Relaxed structures from a DFT study of the gas-phase abstraction Rh(Me-amd)(CO)2 + Br → Rh(CH3NC(CH3)NCH2)(CO)2 + HBr; Me-amd: N,N'-dimethylacetamidinate

They can include metastable forms and fragments. Learned potentials proposed many of the starting structures.

The reactants' complex (1 Br, 6 C, 9 H, 2 N, 2 O and 1 Rh atoms, doublet), relaxed in ωB97X-D3(BJ):
21
pbc="F F F"
Rh 0.253 -0.412 -1.545
C 2.259 -0.247 0.915
H 3.164 -0.421 0.315
H 2.539 0.418 1.749
H 1.923 -1.214 1.328
N 1.248 0.363 0.075
C 0.082 0.781 0.572
C -0.228 0.907 2.03
H 0.662 1.19 2.605
H -0.575 -0.077 2.386
H -1.023 1.641 2.209
N -0.801 0.939 -0.414
C -2.226 1.014 -0.157
H -2.624 0.063 0.237
H -2.46 1.821 0.556
H -2.746 1.245 -1.098
C -1.026 -0.792 -2.933
O -1.831 -1.039 -3.692
C 1.621 -1.537 -2.3
O 2.429 -2.239 -2.673
Br -0.64 -2.406 -0.165
